DFT results

CaAg3In (space group I4mm)
functional: PBEsol
remark: without LO-TO splitting
highest phonon wavenumber at q = 0 (without LO–TO splitting): 176 cm-1

orthorhombic Ga2S4Sr (space group Cccm), antimony substitutional on sulfur (site 1 of 2), 1 of 32 replaced
functional: HSE06
cell length a: 6.064 Å
unit-cell edge length b: 10.54 Å
unit-cell edge length c: 10.65 Å
average distance from the dopant site to its 2 nearest neighbors: 2.597 Å
ΔV/V (per-atom volumes): 1.306 %

rhombohedral Al3NiPt2 (space group R3m)
functional: PET-OMat-S (machine-learned potential)
B_0: 132 GPa

orthorhombic CuSScSe2Sr (space group Cmcm), (110)-oriented surface, 3.7 Å thin film
functional: r²SCAN
⟨d_NN⟩: 2.411 Å
film thickness t from the outermost nuclear positions: 2.744 Å
shortest interatomic distance: 2.204 Å